First-principles data

rev-vdW-DF2 run on substitutional defect Pb_W in an unsupported 2H-WS2 sheet one monolayer thick (remark: such values missed their lab check) finished: (−1/−2) level relative to the valence band maximum = 1.89 eV, (−1/−2) level's depth below the conduction band minimum = -0.03 eV, position of the -1/-2 defect transition level relative to E_vac = -4.04 eV
HSE06 on r2SCAN geometries run on amorphous InGaZnO4, Ga atom (bonded to 4 O; 3.84 Å from the defect) at interstitial H (charge -1; as H on metal; nearest metals Zn at 1.7 Å, In at 2.1 Å, Zn at 2.9 Å, Ga at 3.0 Å and In at 3.2 Å) (remark: such values missed their lab check; a learned potential made the glass; usually not the lowest form at this charge; includes a lasting rearrangement of the glass) finished: C_Q (e²qQ/h) of ⁷¹Ga = 28.8 MHz
RPBE//rev-vdW-DF2 run on the reaction Ru(tmm)(CO)3* → Ru(CO)3* + tmm* on Ru(0001) precovered with 10.1 H per nm², 1.59 nm² cell, tmm: trimethylenemethane (remark: an adsorbed state may be short-lived; the search may have missed a lower arrangement of the layer; DFT didn't follow the whole path) finished: reaction barrier measured from the adsorbed reactant = 0.67 eV
rev-vdW-DF2 run on Ti(N(CH3)2)Cp adsorbed on Si-terminated C54-TiSi2(111) (remark: this method missed its lab check) finished: ΔE_form (ref. Ti(s), CH4(g), NH3(g), H2(g)) = 4.56 eV
DFT-r2SCAN run on interstitial Ru in amorphous Hf2Si2O5N2, charge +1, mean over cells (remark: a learned potential made the glass) finished: Bader charge of Ru at the start of migration = 0.64 e, total magnetic moment in the initial state of migration = 1 Bohr magnetons, minimum Ru–neighbour separation at the beginning of the migration path = 2.08 Å, E_strain of the glass (initial state of migration) = 1.58 eV
r2SCAN ΔSCF on HSE06 geometries run on HfO2/SiO2 (IL)/Si(001), O atom (bonded to 2 Si at 1.62 to 1.64 Å with an angle of 177°; 2.6 Å from the defect's centre; 0.2 Å into the Si from the Si/SiO2 interface at the channel's lower face) at an O vacancy (charge 0; 0.9 Å into the amorphous SiO2 from the Si/SiO2 interface at the channel's lower face) in a stack (remark: atoms' shifts narrowly missed their lab check; one small model of the interface; includes this model's interface dipole) finished: O 1s core-level shift relative to the mean binding energy inside the defect-free amorphous SiO2 on the channel's upper face = -1.30 eV
transition-state theory on r2SCAN+rVV10 run on methylated amorphous SiO2 (a model of SiOCH), with 2.8 Si-CH3 and 1.4 OH per nm², reaction [C4H10O3Si]H* + RuO4 → [C4H10O3Si]ORuO2(OH)* at a full inhibitor layer of butyltrihydroxysilane (bound by Si(nBu)(OH)3 → SiC4H11O3* + H*; 2.8 per nm²), 1.45 nm² cell, gas at 10 Pa (remark: not checked against measurements; an unconfirmed saddle; one patch of a glass that a learned potential made; the slab may have a lower form; with estimated vibrations) finished: Ea(from adsorbed state, 250 °C) in the Arrhenius rate law = 0.91 eV, log10(ν / s⁻¹) of the reaction out of the adsorbed state at 250 °C = 12.4, log k (base 10, k in s⁻¹) for the surface reaction from the adsorbed state at 250 °C = 3.6, log10 kr (reverse reaction, kr in s⁻¹) at 250 °C = 0.2, log10 of the one-way (forward) rate per site in s⁻¹ at 250 °C, with no reverse reaction = -3.6
HSE06 ΔSCF on r2SCAN geometries run on indium zinc oxide (amorphous, 1 In per 3 Zn), Zn atom (with a share of the trapped electrons; neighbours O at 1.90, 1.94 and 1.99 Å; nearest metal In at 2.66 Å; 2.36 Å from the defect) at interstitial H (charge -1; as a hydroxyl; nearest metals Zn at 2.4 Å, Zn at 2.4 Å, In at 2.5 Å, In at 2.6 Å and Zn at 3.4 Å) (remark: not checked against measurements; a learned potential made the glass; it may ionize in a larger cell; metals trap two of the electrons, and in HSE06 such forms are almost never as stable as charge +1; without the cell's charged background, about 0.2 eV higher per unit of positive charge) finished: Zn 2p XPS binding energy shift vs. the mean over Zn atoms in the defect-free film = -0.52 eV
rev-vdW-DF2 run on OH* on PhEt-covered Mo(110) (1.7 PhEt nm⁻²), 1.75 nm² cell, PhEt: ethylbenzene (remark: the search may have missed a lower arrangement of the layer) finished: net charge of the adsorbed species by Bader analysis = -0.66 e, adsorption-induced work function shift Δφ = -0.12 eV, harmonic ν_max of the adsorbate = 3575 1/cm
ωB97M-V/SMD//B3LYP-D4 with 12 explicit outer waters and a learned potential's vibrations run on aqueous conversion of [In(H3SiO4)2(H2O)4]⁺ (octahedral, singlet, ligand bound by 2 O, protonated at O ×6) to [In(H3SiO4)2(H2O)5]⁺ (pentagonal bipyramidal, singlet, ligand bound by 2 O, protonated at O ×6), balanced by liquid water; ligand, in any protonation state: silicate (remark: not checked against measurements; unsure by about 10 kJ/mol) finished: standard Gibbs free energy change at 25 °C = 31.0 kJ mol⁻¹
HSE06+rVV10 on r2SCAN+rVV10 geometries run on one Pt atom adsorbed on 6% biaxially tensile-strained free-standing monolayer h-BN with a single B vacancy (remark: not checked against measurements; leaving the opening costs more) finished: Eb for penetration through the sheet, from the landing site = 0.38 eV
DFT-HSE06 run on diamond cubic Si in Fd-3m, No. 227, (V_Si + Se_Si) complex, charge 0, spin 1, about C3v symmetry, nucleus: Si with 3 Si at 2.35 to 2.37 Å, with the most spin, mean of 3 alike (remark: the ground state is unsure) finished: Voronoi atomic spin population ρ = 0.381 electrons, site-projected net spin of s character (PAW sphere) = 0.053 electrons, net p-electron spin within the atom's projector augmented-wave sphere = 0.116 electrons, d-orbital spin population in the atom's PAW sphere = 0.001 electrons